BaPtAl2(11-20) (R3m, #160) (thickness t = 6.5 Å) was studied in PBEsol, where its surface energy equals 0.95 J/m².

The (11-20) surface of SrMgAuAg (R3m) (14.0 Å film) was studied in HSE06 (remark: doubtful: it includes the strain energy of another functional's geometry), where its surface energy equals 0.72 J/m².